Calculations on the reaction HCOOH* → HCO* + OH* on Ir(211) precovered with 1.6 (MeCp) per nm² (1.82 nm² surface supercell) with optB88-vdW//rev-vdW-DF2 (remark: the same calculation in rev-vdW-DF2 missed its lab check on clean surfaces' barriers) yield an activation barrier relative to the adsorbed reactant of 0.45 eV and an E_TS − E(separately adsorbed products) of 1.30 eV.
Calculations on O-site F (F_O) in cubic Sc2O3 (Ia-3, #206) (net magnetization 1 μB (q = 0), 0 μB (q = -1)) with r²SCAN (remark: one charge would lose its carrier to a band; this method missed its lab check) yield a (0/-1) thermodynamic transition level above the valence band edge of 4.56 eV and a (0/-1) thermodynamic transition level below the conduction band edge of -0.12 eV.
With transition-state theory on rev-vdW-DF2//r2SCAN+rVV10, we obtain for the reaction SiCl2(g) + CH3* → CH2(SiHCl2)* (insertion in a surface bond) at a surface Si atom on 3C-SiC(001)-2×1 with the rest of the surface covered by H (H adsorbed on a neighbouring Si atom, 1.52 nm² slab cell) (remark: not checked against measurements) a log10 r (r in s⁻¹ per free site), from the gas phase at 1 Torr and 1100 °C of -3.8, a log10 r (r in s⁻¹ per free site), from the gas phase at 1 Torr and 1350 °C of -2.8 and a log10 r (r in s⁻¹ per free site), from the gas phase at 1 Torr and 1600 °C of -2.1.
Calculations on the Ga_As centre near the interface of Al2O3-capped In0.5Ga0.5As(110) (In0.5Ga0.5As side of interface 1 (upper (110) face, against Al2O3), 3.1 Å deep, coordinated by 2 Ga + 2 In) with HISS (remark: one site in one model; one charge is only metastable; the same calculation in HSE06 missed its lab check) yield an E_t − E_v (+1/0), In0.5Ga0.5As of -0.01 eV, an E_t − E_v (0/-1), In0.5Ga0.5As of 0.89 eV, an E_t − E_v (0/-2), In0.5Ga0.5As of 0.90 eV and an E_t − E_v (-1/-2), In0.5Ga0.5As of 0.90 eV.
Calculations on Mn-for-Co substitution at the Σ9 (221)[1-10] STGB of fluorite-structured CoSi2 (segregant areal density 0.79 nm^-2) with r2SCAN + Landauer transport (remark: this method missed its lab check on pure metals' clean boundaries; a lower, rearranged form isn't counted; what a magnetic solute adds depends strongly on the functional; the functionals differ on the solute's moment; may not be converged) yield a solute-induced increase in specific grain boundary resistance of -0.14 fΩ m², an areal resistance of 1.84 fΩ m², a 1 − T̄ (T̄ = mean electron transmission probability) of 59.9 % and a Landauer conductance divided by cross-sectional area of 0.3257 ×10¹⁵ S/m².
With r²SCAN, we obtain for TiO2 (I41/amd, #141) (anatase-type lattice, resolved shear along [010] on the (001) plane, with the other five stress components relaxed) a normal strain ε_n across the shear plane at γ = 1.4% of 0.0 %, a normal strain ε_n across the shear plane at γ = 3.5% of 0.1 %, a normal strain ε_n across the shear plane at γ = 7% of 0.4 %, a normal strain ε_n across the shear plane at γ = 10.5% of 1.2 %, a normal strain ε_n across the shear plane at γ = 14% of 2.6 % and a normal strain ε_n across the shear plane at γ = 17.5% of 4.2 %.
Calculations on a Zn atom (bonded to 4 O; 3.12 Å from the defect) at interstitial H (charge +1; as a hydroxyl; nearest metals Zn at 2.3 Å, Zn at 2.5 Å, Ga at 2.6 Å, Zn at 2.8 Å and Ga at 2.9 Å) in Ga-Zn-O in the amorphous phase (Ga:Zn at. ratio 1:2) with HSE06 on r2SCAN geometries (remark: such values missed their lab check; a learned potential made the glass; includes a lasting rearrangement of the glass) yield a nuclear quadrupole coupling constant C_Q of ⁶⁷Zn of 26.1 MHz.
Calculations on a CuInP2S6-type monolayer of CuSbP2Se6 (uniform polarization reversal at fixed lattice) with HSE06 on r2SCAN+rVV10 geometries (remark: not checked against measurements; not at this method's own saddle) yield a polarization switching barrier of 64.60 meV per 10-atom cell.
Calculations on Y on La's site next to a vacancy of O in hexagonal La2O3 (P-3m1) (charge +1, spin 1/2, on the O site with 6 La at a mean 2.73 Å, about Cs symmetry, nucleus: O with 1 Y at 2.26 Å and 3 La at 2.37 to 2.50 Å, 3.65 Å from the atom with the most spin, mean of 2 alike) with r2SCAN on HSE06 geometries yield a C_Q(¹⁷O) of -0.81 MHz and a Voronoi spin population of the atom of 0.044 electrons.
With r²SCAN, we obtain for Ar trapped at a vacancy of Si in TiSi2 (Cmcm) (the lowest of the inequivalent Si sites) (remark: not checked against measurements; the lowest interstitial has a host atom off its site, which may take a high barrier to reach; the small cell strains the interstitial, raising its energy; includes the vacancy's move to another kind of site) a log₁₀(N_vac/N_host) for a trapped Ar fraction of 0.5 at T = 100 °C of -62.4, a log₁₀(N_vac/N_host) for a trapped Ar fraction of 0.5 at T = 400 °C of -34.7 and a log₁₀(N_vac/N_host) for a trapped Ar fraction of 0.5 at T = 800 °C of -21.9.
Calculations on Ag migration by the vacancy mechanism in NbC (Fm-3m) (on Nb's site, paired with a vacancy of Nb) with RPBE on r2SCAN geometries (remark: not checked against measurements; the ideal crystal is unstable in this method; the host rearranges differently round the pair and the lone vacancy) yield a binding energy of the solute–vacancy pair (positive values mean binding) of 0.43 eV.
Calculations on an O atom (bonded to 2 Ga; 3.69 Å from the defect) at an O vacancy holding one H (charge +1; as H on metal; the missing O was bonded to 3 Ga; nearest metals Ga at 1.8 Å, Ga at 2.3 Å, Ga at 3.1 Å, Zn at 3.1 Å and Ga at 3.5 Å) in amorphous Ga-Zn oxide (Ga:Zn = 5:1) with LAK on r2SCAN geometries (remark: such values missed their lab check; a learned potential made the glass) yield a ¹⁷O QCC (C_Q) of -5.10 MHz.
With r²SCAN, we obtain for Ru substitution for Al at the coincidence-lattice interface between Al3Sc(111) and O-terminated α-quartz SiO2(0001) (site of lowest segregation energy, one solute atom per 0.87 nm², near-coincidence match of 3:4 surface cells, in-plane rotation 30°, misfit accommodated by straining SiO2 1.7% and 1.7%) (remark: an idealized interface, with no sites tried inside the SiO2; the partner has distorted; a lower structure may exist) a distance from the Ru solute to the nearest Al atom of 2.34 Å and a volume of the Voronoi polyhedron around the Ru solute of 15.3 Å^3.
With r2SCAN+rVV10//rev-vdW-DF2, we obtain for atomic F adsorbed on the Al/Cu-terminated (001) surface of η2-CuAl (axis setting b < c < a) (1.23 nm² surface supercell) (remark: not checked against measurements; the surface itself rearranges) a mean formation energy per adsorbate at 6.5 per nm², against F2(g) of -4.59 eV.
Calculations on the etch step (*O)SiCl3 + Cl2(g) → *OCl + SiCl4(g) (Cl2 breaking the last Si-O back bond; once the site has reacted with 2 HCl) on SiO2 (amorphous, OH surface density 4.1/nm²) (reacting Si: initial d(Si-O) = 1.61 Å, d(Si-Cl) = 2.01, 2.03, 2.04 Å, 1.61 Å bond broken, 1.45 nm² supercell) with HSE06-D3(BJ)//r2SCAN+rVV10 with a CCSD(T) cluster correction (remark: not checked against measurements; one patch of a glass that a learned potential made; one site of one small amorphous model; the surface is metastable, as it has a lower form) yield a binding energy of the reactant to the surface (negative if bound) of -0.23 eV, an E(separated products) − E(separated reactants) of 1.57 eV, a final-state energy relative to the separated reactants (products still adsorbed) of 1.16 eV and an E_des of the gaseous product of 0.41 eV.
Calculations on V_O with 2 added H near the m-HfO2(001)/a-SiO2 interface (distance from interface 1 into the amorphous SiO2: 6.2 Å) with HSE (remark: one site in one model; not checked against measurements) yield a total detachment energy of 2 H to free atoms at unchanged charge state 0 of 4.91 eV and a binding energy (positive if bound) relative to 2 free H atoms (Fermi level at the CBM of monoclinic HfO2) of 4.91 eV.
Calculations on SiH3 on the Rh(211) surface at a hexafluoroacetylacetonate precoverage of 1.7 nm⁻² (1.78 nm² cell, hfac: hexafluoroacetylacetonate) with rev-vdW-DF2 (remark: this method missed its lab check on clean surfaces; an adsorbed state may be short-lived; the layer has a lower arrangement that the search missed; the search may have missed a lower arrangement of the layer) yield a formation energy (reference species: SiH4(g), H2(g)) of -2.45 eV.
Calculations on an In atom (with a share of the trapped electrons; neighbours O at 2.10, 2.14 and 2.15 Å; nearest metal Zn at 2.64 Å; 2.72 Å from the defect) at interstitial H (charge -1; as a hydroxyl; nearest metals Zn at 2.2 Å, Zn at 2.4 Å, Zn at 2.5 Å, In at 2.7 Å and In at 2.7 Å) in amorphous In-Zn oxide (In:Zn = 1:2) with r²SCAN (remark: such values missed their lab check, which had only other elements; a learned potential made the glass; metals trap two of the electrons, and in HSE06 such forms are almost never as stable as charge +1; includes a lasting rearrangement of the glass) yield a nuclear quadrupole interaction constant C_Q(¹¹⁵In) of -183 MHz and an electric-field-gradient (EFG) asymmetry η of 0.39.
With LAK on r2SCAN geometries, we obtain for an H atom (neighbours In at 1.76 Å (which has 4 O); nearest O at 2.52 and 2.60 Å) at an O vacancy with one H 2.1 Å away (charge -1; as H on metal; the missing O was bonded to 3 In; the metals nearest to the vacant site are In at 1.6 Å, In at 1.8 Å, In at 2.1 Å, In at 3.6 Å and In at 3.8 Å) in amorphous In2O3 (remark: such values missed their lab check, which had only other elements; a learned potential made the glass; it may ionize in a larger cell; metals trap two of the electrons, and in HSE06 such forms are almost never as stable as charge +1) a ²H quadrupolar coupling constant (C_Q) of 0.052 MHz and an electric-field-gradient (EFG) asymmetry η of 0.16.
With G0W0@ωB97X-D3(BJ)//ωB97X-D3(BJ), we obtain for gaseous Sn(hmds)(OH) (name: (bis(trimethylsilyl)amido)(hydroxo)tin) (remark: not checked against measurements) a binding energy of occupied level 14, counted from the highest, with levels of like energy grouped of 16.1 eV, a binding energy of occupied level 15, counted from the highest, with levels of like energy grouped of 16.6 eV, a binding energy of occupied level 16, counted from the highest, with levels of like energy grouped of 21.7 eV, a binding energy of occupied level 17, counted from the highest, with levels of like energy grouped of 22.2 eV, a binding energy of occupied level 18, counted from the highest, with levels of like energy grouped of 22.7 eV and a binding energy of occupied level 19, counted from the highest, with levels of like energy grouped of 24.6 eV.
With r²SCAN, we obtain for bcc Mo symmetric tilt Σ9 (114)/[1-10] GB with Y solute (most stable site, solute coverage of 1 atom per 0.84 nm²) a distance from the Y solute to the nearest Mo atom of 2.88 Å, a Bader charge of the yttrium solute of 1.53 e, a m_Hirshfeld of the Y solute of 0.00 μ_B and a volume of the Voronoi polyhedron around the Y solute of 20.9 Å^3.
Calculations on an O atom (in C9H21O3Ti; bonded to C and Ti; one of 2 alike) of the adsorbed product of the step O-H* + Ti(OiPr)4 → O-Ti(OiPr)3* + iPrOH on hydroxylated m-HfO2(001) slab with 7.6 bridge-bonded OH per nm² of surface (0.95 nm⁻² coverage) with r2SCAN on r2SCAN+rVV10 geometries (remark: the product may have lower forms) yield a Bader charge on O in the ground state of -1.15 e, a QTAIM charge of O in the presence of the core hole, including the hole's charge of -0.71 e, a Bader electron gain ΔN of the adsorbate in response to core ionization (overestimates the transferred charge) of 0.21 and a range (max − min) of O 1s shifts over like atoms in the initial-state approximation of 0.11 eV.
With r2SCAN+rVV10 on rev-vdW-DF2 geometries, we obtain for an ordered monolayer of the thiol C6HF5S (R-SH → RS* + ½ H2, R = pentafluorophenyl) on bare W(110) (3.54 molecules per nm², 2 per cell) (remark: not checked against measurements; a packing with broken molecules is lower, so the layer may not last) a reaction energy per molecule relative to the uncoated surface and gas-phase molecules (negative = favorable) of -2.88 eV.
With HSE, we obtain for a C–Y defect pair (C_O–Y_Hf) in ordered Hf0.5Zr0.5O2 (Pc, #7) (atomically ordered alloy, global-minimum geometry for each charge state q) (remark: not checked against measurements) a lowest principal value of the defect elastic dipole, q = -1, Fermi energy at the valence-band maximum (expansion positive) of 7.2 eV, a middle eigenvalue of the elastic dipole tensor, charge state -1, E_F at the valence band maximum (positive for lattice expansion) of 11.2 eV and a largest eigenvalue of the defect force-dipole tensor at charge -1, with the Fermi level at the valence band edge (positive when the defect expands the lattice) of 23.9 eV.